DFT results

alpha-Al2O3 (space group R-3c, #167), pair made of an aluminum monovacancy and oxygen-site nitrogen, charge -3, spin 1/2, about C1 symmetry, nucleus: Al with 5 O at 1.85 to 2.00 Å and 1 N at 1.89 Å, 1.89 Å from the atom with the most spin by DFT-HSE06 → aluminum-27 nuclear quadrupole coupling eQV_zz/h -6.09 MHz, asymmetry parameter of the electric-field-gradient (EFG) tensor 0.48, integrated spin magnetization in the atom's Voronoi volume -0.001 electrons, integrated s spin density inside the atomic PAW sphere -0.003 electrons, local p-channel spin population (PAW-sphere projection) -0.005 electrons, d-orbital spin population in the atom's PAW sphere 0.001 electrons